The etch step (*N)2(*NH)SiF + HF(g) → (*N)2SiF2···*NH2 (HF adding across the Si-N back bond (to *NH)) on amorphous Si₃N₄ with F and NH surface densities of 4.3 and 4.3 nm⁻², respectively (at the reacting Si, whose initial neighbours F, N, N and N sit at 1.59, 1.69, 1.80 and 1.84 Å, lateral cell area 1.16 nm²) was studied in r2SCAN+rVV10 (remark: this method missed its lab check on barriers; its edge-sharing tetrahedra may be unusually reactive; one patch of a glass that a learned potential made; one site of one small amorphous model; the surface is metastable, as it has a lower form), where its ΔE‡ relative to the adsorbed reactants equals 1.69 eV and its TS energy relative to isolated reactants equals 1.19 eV. Within RPBE//r2SCAN+rVV10, the reaction GaCl3(g) → GaCl2* + Cl* (dissociative adsorption; GaCl2 goes to the Sb atom and Cl to the Ga atom) at two bonded surface atoms (bare Ga and bare Sb) on GaSb(110) clean surface (surface supercell of 1.58 nm²) (remark: r2SCAN+rVV10 missed its lab check on barriers) is found to have a forward reaction barrier from the adsorbed state of 0.63 eV, an ETS relative to separated reactants of -0.31 eV and an energy barrier of the reverse step of 0.21 eV. The etch step (*O)2Si(OH)2 + H2O(g) → (*O)Si(OH)3 + *OH (H2O breaking the Si-O back bond, with a neighbouring group of the surface as the proton's relay; once the site has reacted with 1 H2O) on α-quartz SiO₂(101̄0) surface with 7.6 vicinal Si-OH groups per nm² (in-plane cell area of 1.31 nm²) was studied in HSE06-D3(BJ)//r2SCAN+rVV10 (remark: r2SCAN+rVV10 missed its lab check on barriers; a higher saddle may lie on the way), where its ΔE‡ relative to the adsorbed reactants equals 1.79 eV, its TS energy relative to isolated reactants equals 1.14 eV and its Ea (reverse) equals 1.05 eV. The reaction Ge-H* + GaMe3 → Ge-GaMe2* + CH4 (ligand exchange on a hydrogen-ended surface) on Ge(100) (2×1) surface with two H per dimer, one on each dimer atom (surface supercell of 1.28 nm²) was studied in r2SCAN+rVV10 (remark: not checked against measurements), where its forward reaction barrier from the adsorbed state equals 0.88 eV, its ETS relative to separated reactants equals 0.35 eV, its reverse reaction barrier relative to the adsorbed product state equals 1.65 eV and its overall activation energy, largest rise from any state to a later one, with desorption included equals 0.88 eV. Within r2SCAN+rVV10, the reaction AsH2* + H* → AsH* + H2(g) (elimination from an adsorbed fragment; the group's H leaves with the other site's H) at two bonded surface atoms (Ge-AsH2 and Ge-H) on (110)-oriented Si with an otherwise H-saturated surface (simulation cell of area 1.25 nm²) (remark: not checked against measurements) is found to have an activation energy of 1.76 eV and an overall activation energy (maximum energy increase from any state to any later state, including desorption) of 1.76 eV. Within r2SCAN+rVV10, the reaction Zn-O + H2O → Zn-OH + H-O of one molecule with one Zn-O bond in ZnSnO₃ with an amorphous structure (for one 2 Å Zn–O bond chosen for a low-energy transition state, attacked Zn bonded to 4 O, leaving O bonded to 2 Zn and 1 Sn at 97° and 125° to that bond) (remark: barely checked against measurements; a learned potential made the glass; other bonds change too; probably about 0.2 eV too low, to judge by coupled cluster on molecules; the search is unsure in glasses with a metal; includes the molecule's move from another atom, where it may react more easily) is found to have a barrier to reaction from the molecule's energetically most favourable state beside the bond of 0.50 eV. The reaction As (adatom) + P (top layer) → As (top layer) + P (adatom) (an adatom's exchange into the top layer) on GaP(110) clean surface (surface supercell of 1.25 nm²) was studied in r2SCAN+rVV10 (remark: not checked against measurements), where its activation barrier equals 0.89 eV and its energy barrier of the reverse step equals 0.57 eV. The reaction SiH4(g) + Cl* → SiH3* + HCl(g) (exchange with a surface group; the two bonds swap partners) at a surface Sn atom next to Ge on Cl-covered Ge(001)-2×1 (2.56 nm² cell) was studied in RPBE//r2SCAN+rVV10 (remark: not checked against measurements), where its forward reaction barrier from the adsorbed state equals 1.87 eV, its ETS relative to separated reactants equals 2.19 eV, its reverse reaction barrier relative to the adsorbed product state equals 1.30 eV and its overall activation energy, largest rise from any state to a later one, with desorption included equals 2.19 eV. The ligand transfer F* + SiH4 → H* + SiH3F, which hands H to a top Hf atom (originally bonded to 5 F and 3 O) on fluorine-terminated m-HfO₂(1̄11) with a F surface density of 18.3 nm⁻² (cell area 1.31 nm²) was studied in rev-vdW-DF2//r2SCAN+rVV10 (remark: r2SCAN+rVV10 missed its lab check on barriers; the starting site has a lower form; the surface is metastable, as it has a lower form), where its intrinsic barrier from the adsorbed state equals 1.07 eV, its transition state energy with respect to the separated reactants equals 0.86 eV and its activation energy of the reverse reaction, measured from the adsorbed products equals 0.04 eV. The reaction N2H4 → NHNH2* + H* (dissociative adsorption) on bare Pt(111) (1.07 nm² cell) was studied in rev-vdW-DF2//r2SCAN+rVV10 (remark: r2SCAN+rVV10 missed its lab check on barriers; its electronic state is in doubt), where its forward reaction barrier from the adsorbed state equals 0.86 eV, its ETS relative to separated reactants equals -0.63 eV and its energy barrier of the reverse step equals 0.48 eV. The reaction SiH2Cl2 → SiH2Cl* + Cl* (dissociative adsorption) on Si(100)-p(2×2), bare, with buckled dimers (simulation cell of area 1.18 nm²) was studied in rev-vdW-DF2//r2SCAN+rVV10 (remark: r2SCAN+rVV10 missed its lab check on barriers; a barrierless path may exist), where its barrier height ΔE‡ referenced to the adsorbed reactant state equals 0.08 eV, its TS energy relative to isolated reactants equals -0.39 eV, its Ea (reverse) equals 1.82 eV and its overall ΔE‡ (greatest rise from any state to any that follows it) equals 0.08 eV. Within HSE06-D3(BJ)//r2SCAN+rVV10, the reaction O-H* + InCp → O-In* + CpH (first ligand exchange) on hydroxylated (0001) surface of wurtzite-type ZnO, bearing 5.6 bridging OH groups per square nanometre (surface supercell of 1.08 nm²) (remark: r2SCAN+rVV10 missed its lab check on barriers; the polar slab has an unscreened field) is found to have a forward reaction barrier from the adsorbed state of 1.38 eV, an ETS relative to separated reactants of -0.13 eV, a reverse reaction barrier relative to the adsorbed product state of 0.40 eV and an overall activation energy, largest rise from any state to a later one, with desorption included of 1.48 eV.